When Mg14YSc (space group P4/mmm) is calculated with HSE06, the density of states within about 0.4 eV of the Fermi level is 0.421 states/eV per atom.

When Pt at the Au position (next to 6 Bi and 2 Cu) in Au2Cu4Sn3Bi3 (space group P3m1, trigonal) (site fraction 1/6) is calculated with PBEsol, the density of states within about 0.4 eV of the Fermi level is 0.411 states/eV per atom.

When AuCu5Zn2 (space group Pbam, orthorhombic) is calculated with HSE06, the density of states within about 0.4 eV of the Fermi level is 0.215 states/eV per atom.

We ran r2SCAN+SOC on a neutral vacant Nb site in NbW4Mo5 (space group P4/mmm, tetragonal) (periodic cell with 40 atoms) and found that its density of states within about 0.4 eV of the Fermi level is 0.576 states/eV per atom.

We ran HSE06 on neutral interstitial Sc in Sc5Sb4Bi (space group Immm, orthorhombic) (periodic cell with 30 atoms) and found that its density of states within about 0.4 eV of the Fermi level is 0.323 states/eV per atom.

We ran r²SCAN on Bi at the Y position (next to 6 Se) in Y4Se3S (space group Pm-3m, cubic) (site fraction 1/16) (remark: doubtful: the average over energy may be far from the value at the Fermi level itself, and can even change the other way) and found that its density of states within about 0.4 eV of the Fermi level is 0.462 states/eV per atom.

We ran LDA on YSc3Sb4 (space group Cmmm) and found that its density of states within about 0.4 eV of the Fermi level is 0.205 states/eV per atom.

We ran PBEsol on Co at the Fe position in FeIr3 (space group Pm-3m, cubic) (site fraction 1/8) (remark: doubtful: the cells may be in different spin or electronic states, so their differences needn't come from the stated change) and found that its density of states within about 0.4 eV of the Fermi level is 1.142 states/eV per atom, its spin polarisation near the Fermi level is 11.02 %, its net spin moment of the cell is 7.109 μB and its largest spin moment on one atom is 2.418 μB.

We ran PBEsol on a neutral vacant W site in Nb5W2 (space group I4/mmm, tetragonal) (periodic cell with 35 atoms) and found that its density of states within about 0.4 eV of the Fermi level is 1.044 states/eV per atom.

When a neutral vacant Zr site in ZrPd2Sb (space group P63/mmc, hexagonal) (periodic cell with 32 atoms) is calculated with r²SCAN, the density of states within about 0.4 eV of the Fermi level is 0.553 states/eV per atom.

When In substituting for Pd (site 4 of 5) in ScZr3Pd12 (space group P4/mmm) (1 in 24) is calculated with r2SCAN+rVV10, the density of states within about 0.4 eV of the Fermi level is 0.420 states/eV per atom.

When neutral Zn on the Ga site in Ir2ZnGa (space group P4/mmm, tetragonal) (periodic cell with 32 atoms) is calculated with r²SCAN, the density of states within about 0.4 eV of the Fermi level is 0.299 states/eV per atom.

When a neutral vacant Po site in NiAs-type nickel polonide (periodic cell with 32 atoms) is calculated with LDA, the density of states within about 0.4 eV of the Fermi level is 0.740 states/eV per atom.

We ran vdW-DF3-opt1 on a neutral vacant Tc site in Cs2TcBr4I2 (space group I4/mmm, tetragonal) (periodic cell with 36 atoms) (remark: doubtful: a missing or small moment may come from starting with too little spin, or none) and found that its density of states within about 0.4 eV of the Fermi level is 0.809 states/eV per atom.

When Pb at the Bi position (next to 4 Se and 2 Te) in Bi3TeSe3 (space group P21/m, monoclinic) (site fraction 1/12) is calculated with r2SCAN+SOC, the density of states within about 0.4 eV of the Fermi level is 0.262 states/eV per atom.

We ran rVV10 on a neutral vacant S site (site 1 of 4) in TiSn3S4Se4 (space group Pm, monoclinic) (periodic cell with 24 atoms) and found that its density of states within about 0.4 eV of the Fermi level is 0.339 states/eV per atom.